Computed values

* hexagonal ZrBe2 [P6/mmm, #191], relaxed using the r2SCAN functional: LAK + Boltzmann transport with a constant mean free path (remark: the same calculation in r2SCAN missed its lab check; the lattice has imaginary phonons at 295 K in one or more functionals) initial slope dρ_H/dB of the ordinary Hall resistivity for B ∥ a at 295 K (negative if electron-like) 0.545 ×10⁻¹⁰ m³/C, low-field ordinary Hall coefficient RH at 295 K for B ∥ c 3.34 ×10⁻¹⁰ m³/C, direction-averaged ordinary low-field Hall coefficient RH at 295 K (negative for electrons) 1.48 ×10⁻¹⁰ m³/C
* La2Al2I [P63/mmc], r2SCAN structure: HSE06 + Boltzmann transport with a constant mean free path (remark: the same calculation in r2SCAN missed its lab check; without dispersion, so weakly bound layers or chains may lie too far apart; the mean Hall coefficient's sign depends on the scattering that is assumed; so anisotropic that a polycrystal's value can lie far from the mean) initial slope dρ_H/dB of the ordinary Hall resistivity for B ∥ a at 295 K (negative if electron-like) 2.01 ×10⁻¹⁰ m³/C, low-field ordinary Hall coefficient RH at 295 K for B ∥ c -3.01 ×10⁻¹⁰ m³/C, direction-averaged ordinary low-field Hall coefficient RH at 295 K (negative for electrons) 0.337 ×10⁻¹⁰ m³/C